The Ga vacancy in cubic F6GaK2Li (Fm-3m) (in the growth environment that most promotes this defect) was studied in r²SCAN with HSE06 band edges (remark: further charges may be stable), where its formation energy with Fermi level in mid gap equals -0.28 eV.

the tetragonal Ag3Ga2InSe6 (103) surface (I-4) (terminated by 3 Ag over 2 Se, from the bulk band edges) was studied in r²SCAN+rVV10, where its electron affinity equals 4.8 eV.

β-Ga2O3 was studied in r²SCAN, where its energy of formation equals -2.1 eV per atom. In experiments on Ga2O3 (C2/m), the formation enthalpy is -1080 kJ/mol (298 K).

Within HSE06, C12H8N2NaO8P (P-1) is found to have a computed layer band gap of 3.58 eV.